| Crystal | Space group | Method | Refractive index at long wavelengths | Electronic permittivity | Refractive index at 589 nm | Birefringence at long wavelengths | Birefringence at 589 nm | Onset of direct absorption at 1 per μm [eV] |
|---|---|---|---|---|---|---|---|---|
| monoclinic ordered InI0.25Br0.25Cl0.5 | #10 | r2SCAN+rVV10 shifted to the HSE06 gap | 2.66 | 7.06 | 2.95 | 0.098 | 0.187 | 1.53 |
| monoclinic C20H8Br2O2 | #14 | r2SCAN+rVV10 shifted to the HSE06 gap | 2.08 | 4.31 | 2.17 | 0.803 | 0.972 | 1.85 |